Simulation summary

Compound & System & Theory & Remark & Result \\
\hline
aqueous cleavage of the Si-O bond of Si(OH)3-OGe(OH)3 (a cluster model of SiGe's oxide) by HF with HCl & 3 extra explicit H2O, [preassociated etchant] = 1 M, associative mechanism & LC-ωPBE-D3(BJ)/SMD//B3LYP-D4 & this method missed its lab check; the change with temperature is unreliable & log10 of the Eyring rate per bond in s⁻¹ (80 °C, 1 mol/L of preassociated etchant) 2.2 \\
the aqueous cleavage of the Si-Si bond of SiF2-Si on an edge of a ten-atom cage cut from silicon and capped with H, as on a (100) face (a cluster model of silicon) by water (helped by H3PO4) & 3 further explicit waters, etchant at 1 mol/L, associative path & PBE0-D3(BJ)/SMD//B3LYP-D4 & this method missed its lab check; the change with temperature is unreliable & log10 of the Eyring rate per bond in s⁻¹ (80 °C, 1 mol/L of etchant) -0.8; log10 of the Eyring rate per bond in s⁻¹ (160 °C, 1 mol/L of etchant) -0.3 \\
attack of aqueous F⁻ that breaks the Si–Si bond of the SiGe cluster model Si(OH)₃-Si(SiH₃)(GeH₃)₂ & 1 M etchant, 3 more waters treated explicitly, associative channel & r2SCAN-D4/SMD//B3LYP-D4 & this method missed its lab check; the change with temperature is unreliable & log10 of the Eyring rate per bond in s⁻¹ (80 °C, 1 mol/L of etchant) 5.6 \\
F⁻ attack on Si(OH)₃-OH with Si–O bond breaking in aqueous medium & 1 M etchant, 2 more waters treated explicitly, associative channel & DLPNO-CCSD(T)/CBS//B3LYP-D4 plus ωB97M-V/SMD solvation & this method missed its lab check; the change with temperature is unreliable & log10 of the Eyring rate per bond in s⁻¹ (80 °C, 1 mol/L of etchant) 2.0 \\
H₃O⁺-assisted hydrolysis of Si(CH₃)₂(OH)–OH (a cluster mimicking low-k organosilica) at the Si–O bond in water & 1 M etchant, 3 more waters treated explicitly, associative channel & ωB97M-V/C-PCM//B3LYP-D4 & this method missed its lab check; the change with temperature is unreliable; probably too high, as the hydronium must stay beside the bond & log10 of the Eyring rate per bond in s⁻¹ (80 °C, 1 mol/L of etchant) 0.7; log10 of the Eyring rate per bond in s⁻¹ (160 °C, 1 mol/L of etchant) 1.2 \\
HF₂⁻ attack on a Ge(OH)F₂-SiH₃ cluster representing SiGe with Ge–Si bond rupture in aqueous medium & 1 M etchant, 3 more waters treated explicitly, associative channel & ωB97M-V/C-PCM//B3LYP-D4 & this method missed its lab check; the change with temperature is unreliable; ωB97M-V's barriers for Ge and SiGe are far above those from measured etch rates & log10 of the Eyring rate per bond in s⁻¹ (80 °C, 1 mol/L of etchant) -9.7 \\
breaking of the Ti-O bond by HF(aq) in titanium silicate modeled as the cluster Ti(OSiH₃)₂(OH)-OSiH₃ & explicit solvation by 3 further H2O, 1 mol dm⁻³ etchant, mechanism in which the metal first coordinates the new ligand & ωB97M-V/C-PCM//B3LYP-D4 & this method missed its lab check; the change with temperature is unreliable; the metal has fewer neighbors than in many solids, so may react far more easily than its film; the metal may hold too few waters; ωB97M-V's barriers on metals are below measured ones; forms with a further bridge, which can be much lower, were left out & log10 of the Eyring rate per bond in s⁻¹ (80 °C, 1 mol/L of etchant) 4.8 \\
Al-N bond breaking by acid hydrolysis (H₃O⁺, aqueous) in the Al(OH)₂(H₂O)-NH₂ cluster model of AlN & hydrolysis reaction, 3 additional explicit waters, etchant concentration 1 mol/L & LC-ωPBE-D3(BJ)/SMD//B3LYP-D4 & this method missed its lab check; the change with temperature is unreliable; the metal has fewer neighbors than in many solids, so may react far more easily than its film; the metal may hold too few waters; ωB97M-V's barriers on metals are below measured ones & log10 of the Eyring rate per bond in s⁻¹ (80 °C, 1 mol/L of etchant) 5.6; log10 of the Eyring rate per bond in s⁻¹ (160 °C, 1 mol/L of etchant) 5.1 \\
the aqueous cleavage of the Si-N bond of SiF3-N(CH3)SiH3 (a cluster model of SiCN) by OH⁻ & 3 further explicit waters, etchant at 1 mol/L, associative path & PBE0-D3(BJ)/SMD//B3LYP-D4 & this method missed its lab check; the change with temperature is unreliable; ωB97M-V's Si-N barriers are far below those from measured etch rates & log10 of the Eyring rate per bond in s⁻¹ (80 °C, 1 mol/L of etchant) 5.2 \\
the aqueous cleavage of the Si-N bond of Si(OSi(OH)3)(OH)2-NHSiH3 (a cluster model of nitride with silica on it) by HF2⁻ with NH4⁺ & 3 further explicit waters, etchant at 1 mol/L, its parts already together, associative path & ωB97M-V/C-PCM//B3LYP-D4 & this method missed its lab check; the change with temperature is unreliable; ωB97M-V's Si-N barriers are far below those from measured etch rates & log10 of the Eyring rate per bond in s⁻¹ (80 °C, 1 mol/L of preassociated etchant) 3.8 \\
the aqueous cleavage of the In-O bond of InCl2(H2O)-OIn(OH)2(H2O) (a cluster model of In2O3) by HF2⁻ & 3 further explicit waters, etchant at 1 mol/L, a path on which the metal first binds the new group & ωB97M-V/C-PCM//B3LYP-D4 & this method missed its lab check; the change with temperature is unreliable; the metal has fewer neighbors than in many solids, so may react far more easily than its film; the metal may hold too few waters; ωB97M-V's barriers on metals are below measured ones; forms with a further bridge, which can be much lower, were left out & log10 of the Eyring rate per bond in s⁻¹ (80 °C, 1 mol/L of etchant) 5.8 \\
Ge-Ge bond-breaking attack of HF₂⁻(aq) on the GeH₂(GeH₃)-GeH₃ cluster model of germanium & without additional explicit water molecules, etchant 1 mol L⁻¹, direct path (no adduct) & LC-ωPBE-D3(BJ)/SMD//B3LYP-D4 & this method missed its lab check; the change with temperature is unreliable; with so few waters the barrier may be far off; ωB97M-V's barriers for Ge and SiGe are far above those from measured etch rates & log10 of the Eyring rate per bond in s⁻¹ (80 °C, 1 mol/L of etchant) -10.5 \\
OH⁻-induced Si-O bond cleavage of the Si(CH₂OH)(OH)₂-OSiH₃ cluster (low-k film or silane monolayer model) in aqueous solution & 1 M etchant, 3 more waters treated explicitly, associative channel & LC-ωPBE-D3(BJ)/SMD//B3LYP-D4 & this method missed its lab check; the change with temperature is unreliable & log10 of the Eyring rate per bond in s⁻¹ (80 °C, 1 mol/L of etchant) 4.9 \\
aqueous-phase Ge–H bond breaking induced by OH⁻ in the GeH(SiH₃)(OH)–H cluster representing SiGe & 1 M etchant, 3 more waters treated explicitly, associative channel & r2SCAN-D4/SMD//B3LYP-D4 & this method missed its lab check; the change with temperature is unreliable; rough, as its top isn't a saddle; ωB97M-V's barriers for Ge and SiGe are far above those from measured etch rates & log10 of the Eyring rate per bond in s⁻¹ (80 °C, 1 mol/L of etchant) -1.8 \\
HO₂⁻-mediated oxidation of the Si-C linkage of Si(OSiH₃)₂(OH)-CH₃ (cluster model of low-k OSG) in water & with 3 extra water molecules treated explicitly, 1 mol L⁻¹ etchant, oxidation via a multistep mechanism & PBE0-D3(BJ)/SMD//B3LYP-D4 & this method missed its lab check; the change with temperature is unreliable & log10 of the Eyring rate per bond in s⁻¹ (80 °C, 1 mol/L of etchant) -4.8 \\
the aqueous cleavage of the Si-O bond of Si(CH3)2-O in the ring Si(CH3)2O(SiH2O)3 (a cluster model of a low-k organosilicate) by acid hydrolysis with H3O⁺ & 3 further explicit waters, etchant at 1 mol/L, associative path & r2SCAN-D4/SMD//B3LYP-D4 & this method missed its lab check; the change with temperature is unreliable; probably too high, as the hydronium must stay beside the bond & log10 of the Eyring rate per bond in s⁻¹ (80 °C, 1 mol/L of etchant) -4.3; log10 of the Eyring rate per bond in s⁻¹ (160 °C, 1 mol/L of etchant) -2.8 \\
aqueous reaction in which ClO⁻ oxidizes the silicon–silicon bond of SiF₂-Si on an edge of the hydrogen-capped ten-silicon cage representing the silicon (100) face & single-step oxidation in 1 M etchant, 3 extra water molecules treated explicitly & r2SCAN-D4/SMD//B3LYP-D4 & this method missed its lab check; the change with temperature is unreliable; rough, as its top isn't a saddle; only the oxidant's O transfer was searched, and its Cl transfer may be much faster & log10 of the Eyring rate per bond in s⁻¹ (80 °C, 1 mol/L of etchant) 6.0 \\
water attack on the Si-O bond of the PSG model cluster SiF₃-OPO(OH)₂, aided by H₃PO₄, in aqueous solution, cleaving that bond & 1 M etchant, 3 more waters treated explicitly, associative channel & ωB97M-V/C-PCM//B3LYP-D4 & this method missed its lab check; the change with temperature is unreliable & log10 of the Eyring rate per bond in s⁻¹ (80 °C, 1 mol/L of etchant) 4.2; log10 of the Eyring rate per bond in s⁻¹ (160 °C, 1 mol/L of etchant) 5.9 \\
the aqueous cleavage of the Si-Si bond of SiH(NH2)2-SiH3 (a cluster model of silicon-rich nitride) by water & 3 further explicit waters, in pure water, associative path & PBE0-D3(BJ)/SMD//B3LYP-D4 & this method missed its lab check; the change with temperature is unreliable & log10 of the Eyring rate per bond in s⁻¹ (80 °C, in pure water) 1.9; log10 of the Eyring rate per bond in s⁻¹ (160 °C, in pure water) 2.4 \\
the aqueous cleavage of the Si-O bond of Si(OSiH3)2(CH3)-OSiH3 (a cluster model of a low-k organosilicate) by HF2⁻ with NH4⁺ & 3 further explicit waters, etchant at 1 mol/L, its parts already together, associative path & ωB97M-V/SMD//B3LYP-D4 & this method missed its lab check; the change with temperature is unreliable & log10 of the Eyring rate per bond in s⁻¹ (80 °C, 1 mol/L of preassociated etchant) 1.9 \\
In-As bond breaking by acid hydrolysis (H₃O⁺, aqueous) in the In(OH)₂(H₂O)-AsH₂ cluster model of InAs & 1 extra explicit H2O, 1 M etchant, hydrolysis & LC-ωPBE-D3(BJ)/SMD//B3LYP-D4 & this method missed its lab check; the change with temperature is unreliable; the metal has fewer neighbors than in many solids, so may react far more easily than its film; the metal may hold too few waters; with so few waters the barrier may be far off; ωB97M-V's barriers on metals are below measured ones & log10 of the Eyring rate per bond in s⁻¹ (80 °C, 1 mol/L of etchant) -1.9; log10 of the Eyring rate per bond in s⁻¹ (160 °C, 1 mol/L of etchant) 0.3 \\
aqueous Ti(OH)₃-OTi(OH)₃ + H₃PO₄ reaction (Ti–O cleavage, TiO₂ cluster model) & no explicit water beyond the model, etchant concentration 1 mol·L⁻¹, initial binding of the new group at the metal & r2SCAN-D4/SMD//B3LYP-D4 & this method missed its lab check; the change with temperature is unreliable; the metal has fewer neighbors than in many solids, so may react far more easily than its film; the metal may hold too few waters; ωB97M-V's barriers on metals are below measured ones; forms with a further bridge, which can be much lower, were left out & log10 of the Eyring rate per bond in s⁻¹ (80 °C, 1 mol/L of etchant) 4.1; log10 of the Eyring rate per bond in s⁻¹ (160 °C, 1 mol/L of etchant) 5.6 \\
the aqueous cleavage of the Si-O bond of Si(OH)3-OC2H5 (a cluster model of deposited SiO2) by HF with H3O⁺ & 3 further explicit waters, etchant at 1 mol/L, its parts already together, associative path & r2SCAN-D4/SMD//B3LYP-D4 & this method missed its lab check; the change with temperature is unreliable & log10 of the Eyring rate per bond in s⁻¹ (80 °C, 1 mol/L of preassociated etchant) 3.0 \\
wet-etch step in which aqueous F⁻ together with NH₄⁺ breaks the Si-Ge bond of SiH(OH)₂-GeH₃ (cluster model for SiGe) & 3 extra explicit H2O, [preassociated etchant] = 1 M, associative mechanism & PBE0-D3(BJ)/SMD//B3LYP-D4 & this method missed its lab check; the change with temperature is unreliable; ωB97M-V's barriers for Ge and SiGe are far above those from measured etch rates & log10 of the Eyring rate per bond in s⁻¹ (80 °C, 1 mol/L of preassociated etchant) 6.1 \\